Simulation summary

Task: estimate the RPBE on rescaled r2SCAN geometries result for a free-standing 0.52 nm thick (010) film of palladium monosilicide (space group #62) (3-monolayer film, J ∥ [001], 300 K) (remark: not checked against measurements).
Answer: ballistic electrical conductance per unit width with a rigid -0.2 eV shift of the Fermi level 2.64 G₀/nm, ballistic electrical conductance per unit width with a rigid -0.1 eV shift of the Fermi level 2.87 G₀/nm, ballistic electrical conductance per unit width with a rigid +0.1 eV shift of the Fermi level 3.80 G₀/nm and ballistic electrical conductance per unit width with a rigid +0.2 eV shift of the Fermi level 3.36 G₀/nm

Task: estimate the PBEsol on rescaled r2SCAN geometries result for a free-standing 1.13 nm thick (11-20) film of MoP (space group P-6m2) (7 atomic layers, with 5.6 O atoms/nm² adsorbed in an ordered layer on the top face, 300 K, current along [0001]) (remark: not checked against measurements; functionals differ widely on its moments).
Answer: ballistic electrical conductance per unit width with a rigid -0.2 eV shift of the Fermi level 7.67 G₀/nm, ballistic electrical conductance per unit width with a rigid -0.1 eV shift of the Fermi level 6.76 G₀/nm, ballistic electrical conductance per unit width with a rigid +0.1 eV shift of the Fermi level 7.82 G₀/nm and ballistic electrical conductance per unit width with a rigid +0.2 eV shift of the Fermi level 6.83 G₀/nm

Task: estimate the DFT (r2SCAN) result for a free-standing 1.22 nm thick (112) film of diplatinum silicide (space group #139) (6-monolayer film, J ∥ [111̄], 300 K) (remark: not checked against measurements).
Answer: ballistic-limit G/W 8.21 G₀/nm, area-specific ballistic conductance G_bal/A 0.520 ×10¹⁵ S/m², ballistic conductance per unit area relative to bulk 0.647 and electrical conductivity normalized to the bulk value for the same constant relaxation time 0.524

Task: estimate the RPBE on rescaled r2SCAN geometries result for a free-standing 0.76 nm thick (111) film of OsSi (space group Pm-3m) (9 atomic layers, both faces Si-terminated, 300 K, current along [10-1]) (remark: not checked against measurements).
Answer: ballistic-limit G/W 6.51 G₀/nm, area-specific ballistic conductance G_bal/A 0.654 ×10¹⁵ S/m², ballistic conductance per unit area relative to bulk 1.36 and electrical conductivity normalized to the bulk value for the same constant relaxation time 0.682

Task: estimate the RPBE on rescaled r2SCAN geometries result for a free-standing 2.93 nm thick (100) film of titanium monosilicide (space group #62) (36-atomic-layer slab, both surfaces Ti-terminated, unrelaxed spacing of 0.86 Å to the subsurface Si layer, T = 300 K, transport along [010]) (remark: not checked against measurements).
Answer: ballistic-limit G/W 7.82 G₀/nm, area-specific ballistic conductance G_bal/A 0.205 ×10¹⁵ S/m², ballistic conductance per unit area relative to bulk 0.811 and electrical conductivity normalized to the bulk value for the same constant relaxation time 0.543

Q: What does DFT (r2SCAN) give for a free-standing 0.87 nm thick (111) film of titanium disilicide (space group #70) (a<b<c axis convention, 14 atomic layers, both sides ending in Si with the cut 0.28 Å above the next Si layer, ordered layer of adsorbed Cl (4.4 atoms/nm²) on the top surface, evaluated at 300 K for current along [101̄]) (remark: not checked against measurements)?
A: The ballistic-limit G/W is 4.21 G₀/nm, the area-specific ballistic conductance G_bal/A is 0.376 ×10¹⁵ S/m², the ballistic conductance per unit area relative to bulk is 0.645 and the electrical conductivity normalized to the bulk value for the same constant relaxation time is 0.350.

Task: estimate the PBEsol on rescaled r2SCAN geometries result for a free-standing 1.19 nm thick (111) film of elemental silver (space group #225) (5 atomic layers thick, top surface covered by an ordered fluorine overlayer at 6.9 atoms nm⁻², T = 300 K, current ∥ [101̄]) (remark: not checked against measurements).
Answer: ballistic-limit G/W 9.74 G₀/nm, area-specific ballistic conductance G_bal/A 0.645 ×10¹⁵ S/m², ballistic conductance per unit area relative to bulk 0.697, electrical conductivity normalized to the bulk value for the same constant relaxation time 0.519 and fraction of the adsorbate-free film's ballistic conductance along the same lattice direction 0.692

Task: estimate the DFT (r2SCAN) result for a free-standing 1.01 nm thick (110) film of Nb3Al (space group Pm-3n) (11 atomic layers, both faces Nb-terminated and cut 0.92 Å above the next Al layer, 300 K, current along [001]) (remark: not checked against measurements; magnetic here, unlike the bulk, perhaps spuriously; functionals differ widely on its moments; another spin state competes).
Answer: ballistic electrical conductance per unit width with a rigid -0.2 eV shift of the Fermi level 5.92 G₀/nm, ballistic electrical conductance per unit width with a rigid -0.1 eV shift of the Fermi level 6.25 G₀/nm, ballistic electrical conductance per unit width with a rigid +0.1 eV shift of the Fermi level 5.51 G₀/nm and ballistic electrical conductance per unit width with a rigid +0.2 eV shift of the Fermi level 4.46 G₀/nm

Q: What does RPBE on rescaled r2SCAN geometries give for a free-standing 1.1 nm thick (100) film of copper dialuminide (space group #140) ([010] transport at 300 K, 11-atomic-layer slab with two Al-terminated surfaces, each cleaved 1.09 Å above the underlying Al layer, top side carrying an ordered Cl adlayer of 3.5 × 10¹⁴ atoms/cm²) (remark: not checked against measurements; partly reconstructed from the ideal cut)?
A: The ballistic electrical conductance per unit width with a rigid -0.2 eV shift of the Fermi level is 9.91 G₀/nm, the ballistic electrical conductance per unit width with a rigid -0.1 eV shift of the Fermi level is 10.4 G₀/nm, the ballistic electrical conductance per unit width with a rigid +0.1 eV shift of the Fermi level is 10.1 G₀/nm and the ballistic electrical conductance per unit width with a rigid +0.2 eV shift of the Fermi level is 9.71 G₀/nm.

Q: What does PBEsol + non-self-consistent spin-orbit coupling on rescaled r2SCAN geometries give for a free-standing 0.36 nm thick (101) film of Os₂Al₃ (space group #139) (6 atomic planes, both surfaces truncated at the Al plane 0.59 Å above the next Al plane, current in the [11̄1̄] direction at 300 K) (remark: not checked against measurements)?
A: The ballistic electrical conductance per unit width with a rigid -0.2 eV shift of the Fermi level is 1.09 G₀/nm, the ballistic electrical conductance per unit width with a rigid -0.1 eV shift of the Fermi level is 1.05 G₀/nm, the ballistic electrical conductance per unit width with a rigid +0.1 eV shift of the Fermi level is 1.31 G₀/nm and the ballistic electrical conductance per unit width with a rigid +0.2 eV shift of the Fermi level is 0.977 G₀/nm.

Q: What does PBEsol on rescaled r2SCAN geometries give for a free-standing 0.89 nm thick (001) film of Cu3Al (space group Pmmn) (with the a axis shorter than b, 8 atomic layers, both faces Al/Cu-terminated and cut 0.77 Å above the next Cu layer, 300 K, current along [100]) (remark: not checked against measurements)?
A: The ballistic electrical conductance per unit width with a rigid -0.2 eV shift of the Fermi level is 10.5 G₀/nm, the ballistic electrical conductance per unit width with a rigid -0.1 eV shift of the Fermi level is 9.76 G₀/nm, the ballistic electrical conductance per unit width with a rigid +0.1 eV shift of the Fermi level is 9.35 G₀/nm and the ballistic electrical conductance per unit width with a rigid +0.2 eV shift of the Fermi level is 9.51 G₀/nm.

Task: estimate the RPBE on rescaled r2SCAN geometries result for a free-standing 0.45 nm thick (100) film of tantalum monocarbide (space group #225) (2-monolayer film, J ∥ [011], 300 K) (remark: not checked against measurements).
Answer: ballistic electrical conductance per unit width with a rigid -0.2 eV shift of the Fermi level 5.76 G₀/nm, ballistic electrical conductance per unit width with a rigid -0.1 eV shift of the Fermi level 5.83 G₀/nm, ballistic electrical conductance per unit width with a rigid +0.1 eV shift of the Fermi level 6.42 G₀/nm and ballistic electrical conductance per unit width with a rigid +0.2 eV shift of the Fermi level 6.58 G₀/nm

Q: What does RPBE on rescaled r2SCAN geometries give for a free-standing 0.44 nm thick (10-10) film of Pt₂Al₃ (space group #164) (thickness 4 atomic layers, two Al-terminated surfaces, T = 300 K, I ∥ [12̄10]) (remark: not checked against measurements)?
A: The ballistic electrical conductance per unit width with a rigid -0.2 eV shift of the Fermi level is 2.03 G₀/nm, the ballistic electrical conductance per unit width with a rigid -0.1 eV shift of the Fermi level is 1.91 G₀/nm, the ballistic electrical conductance per unit width with a rigid +0.1 eV shift of the Fermi level is 4.20 G₀/nm and the ballistic electrical conductance per unit width with a rigid +0.2 eV shift of the Fermi level is 4.24 G₀/nm.

Q: What does PBEsol + non-self-consistent spin-orbit coupling on rescaled r2SCAN geometries give for a free-standing 1.76 nm thick (100) film of tantalum mononitride (space group #225) (8-monolayer film, J ∥ [011], 300 K) (remark: not checked against measurements)?
A: The ballistic electrical conductance per unit width with a rigid -0.2 eV shift of the Fermi level is 26.9 G₀/nm, the ballistic electrical conductance per unit width with a rigid -0.1 eV shift of the Fermi level is 26.6 G₀/nm, the ballistic electrical conductance per unit width with a rigid +0.1 eV shift of the Fermi level is 27.1 G₀/nm and the ballistic electrical conductance per unit width with a rigid +0.2 eV shift of the Fermi level is 27.0 G₀/nm.

Task: estimate the PBEsol on rescaled r2SCAN geometries result for a free-standing 1.41 nm thick (100) film of Mo3Si (space group Pm-3n) (11 atomic layers, both faces Mo/Si-terminated, 300 K, current along the less conductive in-plane <100> axis) (remark: not checked against measurements).
Answer: ballistic electrical conductance per unit width with a rigid -0.2 eV shift of the Fermi level 11.1 G₀/nm, ballistic electrical conductance per unit width with a rigid -0.1 eV shift of the Fermi level 12.6 G₀/nm, ballistic electrical conductance per unit width with a rigid +0.1 eV shift of the Fermi level 13.0 G₀/nm and ballistic electrical conductance per unit width with a rigid +0.2 eV shift of the Fermi level 12.9 G₀/nm

Q: What does PBEsol + non-self-consistent spin-orbit coupling on rescaled r2SCAN geometries give for a free-standing 1.94 nm thick (001) film of zirconium trialuminide (space group #139) (D0₂₃ structure, 13 atomic layers, Al-terminated on both faces with the cut 2.14 Å above the next Al/Zr layer, 300 K, current along [110]) (remark: not checked against measurements)?
A: The ballistic electrical conductance per unit width with a rigid -0.2 eV shift of the Fermi level is 9.90 G₀/nm, the ballistic electrical conductance per unit width with a rigid -0.1 eV shift of the Fermi level is 11.6 G₀/nm, the ballistic electrical conductance per unit width with a rigid +0.1 eV shift of the Fermi level is 13.5 G₀/nm and the ballistic electrical conductance per unit width with a rigid +0.2 eV shift of the Fermi level is 13.4 G₀/nm.

Task: estimate the PBEsol on rescaled r2SCAN geometries result for a free-standing 0.64 nm thick (110) film of HfN (space group Fm-3m) (4 atomic layers, 300 K, current along [1-10]) (remark: not checked against measurements; functionals differ widely on its moments; a lower magnetic state may have been missed).
Answer: ballistic electrical conductance per unit width with a rigid -0.2 eV shift of the Fermi level 5.15 G₀/nm, ballistic electrical conductance per unit width with a rigid -0.1 eV shift of the Fermi level 4.60 G₀/nm, ballistic electrical conductance per unit width with a rigid +0.1 eV shift of the Fermi level 8.38 G₀/nm and ballistic electrical conductance per unit width with a rigid +0.2 eV shift of the Fermi level 10.1 G₀/nm

Task: estimate the DFT (r2SCAN) result for a free-standing 3.95 nm thick (110) film of Ir (space group Fm-3m) (29 atomic layers, 300 K, current along [001]) (remark: not checked against measurements; a lower magnetic state may have been missed).
Answer: ballistic electrical conductance per unit width with a rigid -0.2 eV shift of the Fermi level 62.8 G₀/nm, ballistic electrical conductance per unit width with a rigid -0.1 eV shift of the Fermi level 65.3 G₀/nm, ballistic electrical conductance per unit width with a rigid +0.1 eV shift of the Fermi level 69.3 G₀/nm and ballistic electrical conductance per unit width with a rigid +0.2 eV shift of the Fermi level 72.0 G₀/nm

Q: What does DFT (r2SCAN) give for a free-standing 0.91 nm thick (112) film of titanium trialuminide (space group #139) (D0_22, 4 atomic layers thick, T = 300 K, transport along [111̄]) (remark: not checked against measurements; magnetic here, unlike the bulk, perhaps spuriously; functionals differ widely on its moments)?
A: The ballistic-limit G/W is 4.38 G₀/nm, the area-specific ballistic conductance G_bal/A is 0.371 ×10¹⁵ S/m², the ballistic conductance per unit area relative to bulk is 0.719, the electrical conductivity normalized to the bulk value for the same constant relaxation time is 0.464 and the percentage of ballistic conductance carried by majority-spin electrons is 45 %.

Q: What does PBEsol on rescaled r2SCAN geometries give for a free-standing 0.83 nm thick (10-10) film of Al₃Ir (space group #194) (thickness 7 atomic layers, two Al-terminated surfaces, T = 300 K, I ∥ [12̄10]) (remark: not checked against measurements)?
A: The ballistic-limit G/W is 3.84 G₀/nm, the area-specific ballistic conductance G_bal/A is 0.358 ×10¹⁵ S/m², the ballistic conductance per unit area relative to bulk is 1.33 and the electrical conductivity normalized to the bulk value for the same constant relaxation time is 1.53.

Q: What does PBEsol + non-self-consistent spin-orbit coupling on rescaled r2SCAN geometries give for a free-standing 1.05 nm thick (11-20) film of Pd₂Al₃ (space group #164) (5-monolayer film, J ∥ [0001], 300 K) (remark: not checked against measurements)?
A: The ballistic electrical conductance per unit width with a rigid -0.2 eV shift of the Fermi level is 8.02 G₀/nm, the ballistic electrical conductance per unit width with a rigid -0.1 eV shift of the Fermi level is 7.29 G₀/nm, the ballistic electrical conductance per unit width with a rigid +0.1 eV shift of the Fermi level is 5.94 G₀/nm and the ballistic electrical conductance per unit width with a rigid +0.2 eV shift of the Fermi level is 6.05 G₀/nm.

Task: estimate the DFT (r2SCAN) result for a free-standing 1.09 nm thick (111) film of Al₂Sc (space group #227) (9-atomic-layer slab, both surfaces Al-terminated, unrelaxed spacing of 1.64 Å to the subsurface Sc layer, T = 300 K, transport along [12̄1]) (remark: not checked against measurements).
Answer: ballistic electrical conductance per unit width with a rigid -0.2 eV shift of the Fermi level 7.85 G₀/nm, ballistic electrical conductance per unit width with a rigid -0.1 eV shift of the Fermi level 7.47 G₀/nm, ballistic electrical conductance per unit width with a rigid +0.1 eV shift of the Fermi level 6.58 G₀/nm and ballistic electrical conductance per unit width with a rigid +0.2 eV shift of the Fermi level 5.11 G₀/nm

Q: What does PBEsol on rescaled r2SCAN geometries give for a free-standing 0.48 nm thick (110) film of ScAl (space group #221) (2-monolayer film, J ∥ [11̄0], 300 K) (remark: not checked against measurements)?
A: The ballistic electrical conductance per unit width with a rigid -0.2 eV shift of the Fermi level is 3.63 G₀/nm, the ballistic electrical conductance per unit width with a rigid -0.1 eV shift of the Fermi level is 4.17 G₀/nm, the ballistic electrical conductance per unit width with a rigid +0.1 eV shift of the Fermi level is 4.12 G₀/nm and the ballistic electrical conductance per unit width with a rigid +0.2 eV shift of the Fermi level is 3.56 G₀/nm.

Q: What does DFT (r2SCAN) give for a free-standing 0.87 nm thick (0001) film of tantalum disilicide (space group #180) (4-monolayer film, J ∥ [101̄0], 300 K) (remark: not checked against measurements)?
A: The ballistic electrical conductance per unit width with a rigid -0.2 eV shift of the Fermi level is 6.25 G₀/nm, the ballistic electrical conductance per unit width with a rigid -0.1 eV shift of the Fermi level is 6.00 G₀/nm, the ballistic electrical conductance per unit width with a rigid +0.1 eV shift of the Fermi level is 6.52 G₀/nm and the ballistic electrical conductance per unit width with a rigid +0.2 eV shift of the Fermi level is 5.77 G₀/nm.